r2SCAN+rVV10//rev-vdW-DF2 predicts that atomic H adsorbed on Ru(0001) precovered with 2.0 CN per nm² (1.02 nm² cell) (remark: the same calculation in rev-vdW-DF2 missed its lab check on clean surfaces) has a formation energy with H2(g) as the reference state of -0.68 eV and a coverage-induced change in adsorption energy from the clean surface (positive if weaker) of 0.04 eV.
DFT-PBEsol gives a self-adatom on bcc Mo(111) (bulk-truncated surface) (remark: not checked against measurements; this ideal face wouldn't be stable in equilibrium) a formation energy, with the bulk as the reference state of 0.14 eV.
HSE06 (relaxed in HSE06) gives an interstitial O2 molecule in amorphous InGaZnO4 (at a site beside a void where it rests at charge 0 as a triplet O2 molecule, with O bonded to In at 2.62 Å, and O bonded to no metal, Fermi level at the conduction band minimum, against O2 gas) (remark: a learned potential made the glass; not checked against measurements, and a related check on crystals missed; without dispersion; one site in one model) a ΔEf (charge 0) of 0.77 eV and a ΔEf (charge -1) of 0.10 eV.